DFT results

r2SCAN+rVV10 predicts that MeSH adsorbed on bare β-Mo2N(001) (coverage 0.69 per nm², intact) (remark: this method missed its lab check; the surface is metastable, as it has a lower form; at best metastable, as a reacted form is lower in r2SCAN+rVV10) has an adsorption energy (negative if bound) of -1.30 eV.

ωB97M-V//r2SCAN+rVV10 gives the MeOH adsorbate on a clean InP(110) surface (coverage 0.68 × 10¹⁴ cm⁻², molecular state) (remark: the same calculation in r2SCAN+rVV10 missed its lab check) an adsorption energy (negative if bound) of -1.02 eV.

rev-vdW-DF2//r2SCAN+rVV10 gives Mo(CO)6 adsorbed at the bare (010) face of β-Ga2O3 (molecular adsorption, coverage 0.73 nm⁻²) (remark: not checked against measurements; the surface is metastable, as it has a lower form) an adsorption energy (negative if bound) of -1.16 eV.

RPA@PBEsol//r2SCAN+rVV10 gives SiMe3Cl adsorbed on chlorinated monoclinic HfO2(-111), with 2.3 terminal Cl and 6.9 bridging Cl per nm² (coverage 0.76 per nm², intact) (remark: not checked against measurements) an adsorption energy (negative if bound) of -0.33 eV.